compound	symmetry	case	functional	remark	result
SnGeSe2	Cm	neutral Se interstitial, 48-atom cell	PBEsol	-	largest displacement of a host atom 0.850 Å
Mg-Au-Sn compound Mg₈Au₃Sn₂	Cmmm	(010) surface, 13.7 Å slab	PBEsol	-	surface energy σ 0.8 J/m²
Ca-Ir compound Ca₄Ir	I4₁/amd	(001) surface, 6.1 Å slab	vdW-DF	doubtful: it includes the strain energy of another functional's geometry	surface energy σ 0.7 J/m²
AsIn₈N₇	Pm	neutral vacancy on the indium sublattice (V_In) (site 8 of 8), 32-atom simulation cell	r2SCAN	-	average outward displacement of the defect's nearest neighbors -0.293 Å; largest displacement of a host atom 2.230 Å
In3GaPAs3	P3m1	(11-20) surface, 6.3 Å film	r2SCAN	-	computed Eg (direct) 1.277 eV
orthorhombic BiMnO₃	-	(001) surface, 5.4 Å slab	HSE06	-	valence band maximum below the vacuum level 5.2 eV
AuNi5Se8	F-43m	-	PBEsol	-	N(E) within ~0.4 eV of EF 0.615 states/eV per atom
InGa3P3As	R3m	(11-20) surface, 9.9 Å film	r2SCAN	-	conduction band minimum below the vacuum level 4.2 eV
Ba2PdPH	P21/m	(100) surface, 13.0 Å film	AM05	-	valence band maximum below the vacuum level 0.7 eV
Zr10In3Bi3	P-62m	neutral Zr-on-Bi antisite, 32-atom cell, from the pure elements	PBEsol	-	ΔEf 1.6 eV
titanium molybdenum selenide (TiMo₂Se₆)	P3m1	neutral vacancy on the selenium sublattice (V_Se) (site 3 of 6), 36-atom supercell, elemental reference states	SevenNet-l3i5 (machine-learned potential)	doubtful: it includes the strain energy of another functional's geometry	ΔEf 2.5 eV
B₃Ga₁₀Mg₂N₃P₁₂	P1	pair in the close arrangement	HSE06	-	computed maximum gap around the Fermi energy 0.759 eV; computed HOMO-LUMO gap 0.000 eV; max. atomic spin moment ms 0.000 Bohr magnetons